First-principles data

At the DD-PBE0 on HSE06 geometries level, Au on Ga's site in β-Ga2O3 (C2/m) (charge +1, spin 1/2, on the Ga site with 6 O at a mean 2.00 Å, about C1 symmetry, nucleus: O with 2 Ga at 1.87 to 2.00 Å and 1 Au at 2.00 Å, 2.0 Å from the atom with the most spin) (remark: the sign means little, as η is near 1) shows a ¹⁷O quadrupolar coupling constant C_Q of 8.40 MHz. At the r2SCAN on HSE06 geometries level, Na at the Mg position adjacent to a H interstitial (Na(Mg)–Hᵢ) in magnesium monoxide (MgO) (charge -1, spin 1/2, about C3v symmetry, nucleus: O with 1 H at 1.95 Å, 5 Mg at 1.98 to 2.17 Å and 1 Na at 2.30 Å, 1.95 Å from the atom with the most spin, mean of 3 alike) (remark: this charge is never the stable one) shows a ¹⁷O quadrupolar coupling constant C_Q of 1.24 MHz and a net spin within the atom's Voronoi cell of 0.111 electrons.